Formula, Space group, Case, Functional, Result
HfTi3N5, C2/m, -, r2SCAN meta-GGA, mean atomic volume 10.2 Å³/atom
Ti6NbCN6, P63/mmc, -, r2SCAN meta-GGA, computed energy gap 0.00 eV
SrAlSn, P63mc, -, DFT-LDA, magnetization M 0.00 Bohr magnetons per atom
Cd2InAlSb2Te2, C2, -, HSE06 hybrid DFT, computed E_g (direct) 1.27 eV
KPbLaSn2Te5, R3m, "temperature: 600, bands: hse06, carriers: electrons, doping: 19", "AMSET without the carriers' screening of phonons (r2SCAN's bands fitted to HSE06's, with spin-orbit coupling)", "electron mobility at 600 K (AMSET) 19 cm2/V·s; electron drift mobility along the second-best axis at T = 600 K from AMSET 28 cm2/V·s; Fröhlich scattering fraction for electrons in the impurity-free crystal at 600 K 93 %; 1/τ_POP (electrons, pure crystal, 600 K) 176.1 per ps; electron drift mobility μ computed using AMSET at a carrier density of 10¹⁹ cm⁻³ and 600 K 18 cm2/V·s; electrical conductivity at an electron concentration of 10¹⁹ cm⁻³ and 600 K (AMSET) 29 S/cm"
Ba3Pb2Be4Ti4O17, C2, -, r2SCAN meta-GGA, E_f -2.94 eV per atom
CuCrO4, Cmcm, -, r2SCAN+U, mean atomic volume 11.8 Å³/atom
B20 OsSi, -, -, r2SCAN meta-GGA, modulus of rigidity 88 GPa
Hf2AlSi2, Immm, -, "Ziman's formula (on r2SCAN's electron-phonon coupling, with PBEsol's spin-orbit correction)", "d ln ρ_e-ph/dT at T = 300 K (r2SCAN, SOC-corrected where applicable) 0.381 % per K"
GeSi, P-6m2, carriers: holes, "full matrix elements in PBEsol, on HSE06's bands", hole mobility calculated with full matrix elements 4200 cm2/V·s
Zn4Te3Se, P-43m, -, r2SCAN+rVV10, mean atomic volume 26.6 Å³/atom
Zn4H2SCl4, I41/amd, -, HSE06 hybrid DFT, "a-axis lattice thermal conductivity at 300 K (BTE, HSE06) 1.38 W m-1 K-1; lattice thermal conductivity along the b axis at 300 K from the Boltzmann transport equation with HSE06 1.38 W m-1 K-1; lattice thermal conductivity along the c axis at 300 K (BTE, HSE06) 1.33 W m-1 K-1; κ-weighted median phonon MFP (HSE06, BTE, 300 K) 14.2 nm; isotopically pure mean κ_L at 300 K (HSE06, BTE) 1.37 W m-1 K-1; HSE06-BTE ratio of four-phonon to total scattering for heat-conducting modes at T = 300 K 32.8 %"